According to r2SCAN, lead mercury titanium oxide (PbHgTi2O6) [C2/c] has a formation energy of -2.3 eV per atom.
According to r2SCAN, lithium niobium iron silicide (LiNbFeSi) [F-43m] has a volume of 12 Å³ per atom.
At the r2SCAN level, scandium nickel ruthenium boride (Sc2NiRu5B2) [P4/mbm] shows a mean Bader charge (Sc) of 1.58 e, a mean Bader charge (Ni) of -0.14 e, a mean Bader charge (Ru) of -0.46 e and a mean Bader charge (B) of -0.37 e.
At the r2SCAN level, Y5Al2Ge [I4/mcm] shows a resistivity times mean free path along worst axis of 47.6 ×10⁻¹⁶ Ω m² and a spin polarisation of current of 9 %.
According to r2SCAN+rVV10, C16H14I2N2 [P21/c] has a formation energy of 0.1 eV per atom.
At the r2SCAN level, ZnMoO4 [P21/c] shows a hole mass (along b) of 2.0 m_e, a hole mass (at 9° from c) of 2.0 m_e and a hole mass (at 9° from the normal to the bc plane) of 6.4 m_e.
At the r2SCAN level, Pu2TcIn intermetallic [P4/mmm] shows a permittivity at 633 nm (ε1) of -6.6 and a permittivity at 633 nm (ε2) of 25.
According to r2SCAN+U, europium vanadium molybdenum oxide (Eu2VMoO6) [P-1] has a field gradient Vzz (V) of -6.01 ×10²¹ V/m², a field gradient's asymmetry (V) of 0.36, a quadrupole coupling size (V) of 7.56 MHz, a highest NQR line (V) of 1.60 MHz, a field gradient Vzz (Mo) of -7.89 ×10²¹ V/m² and a field gradient's asymmetry (Mo) of 0.41.
According to r2SCAN, palladium antimonide (Pd5Sb2) [C2/m] has an interband ε2 (3 eV) of 9.5 and an interband ε2 (5 eV) of 6.0.
According to r2SCAN+rVV10, C14H18Cl3NO2S [P21] has a hole mass (along b) of 3.0 m_e.
At the r2SCAN level, La2SiO4(CN2) [P21/c] shows an electrons per atom (filled shells, La 5d) of 1.1, a band centre from the valence band top (filled shells, La 5d) of -3.42 eV, an electrons per atom (filled shells, La 4f) of 0.2, a band centre from the valence band top (filled shells, La 4f) of -2.35 eV, an electrons per atom (filled shells, Si 3p) of 0.8 and a band centre from the valence band top (filled shells, Si 3p) of -4.52 eV.
At the r2SCAN+U level, lanthanum manganese chromium oxide (LaMnCrO6) [P-31c] shows a formation energy of -2.4 eV per atom.